Calculated properties

OH-terminated amorphous HfO2 (6.7 OH nm⁻²), C atom (bonded to 2 F, and to O and Hf of the surface) of intact adsorbed CF2, adsorption density 0.84 nm⁻²
functional: r²SCAN ΔSCF on r²SCAN+rVV10 geometries
remark: its lab check passed, but had no case like this; one small patch, and a learned potential made the glass; partly dissociated, with a bond stretched by over 18%; at best metastable, as a reacted form is lower; a bond of the surface opens
core-level C 1s binding energy (from the vacuum level of the adsorbate-free surface, calibrated to one measured line): 292.98 eV

amorphous Al2O3 with 7.2 OH per nm², C atom (in a molecule with no bond to the surface; bonded to 3 H and C; one of 2 alike) of intact adsorbed SiMe3(NEt2), coverage 0.90 per nm²
functional: r²SCAN ΔSCF on r²SCAN+rVV10 geometries
remark: its lab check passed, but had no case like this; one small patch, and a learned potential made the glass; the surface is metastable, as it has a lower form
core-level C 1s binding energy (from the vacuum level of the adsorbate-free surface, calibrated to one measured line): 289.80 eV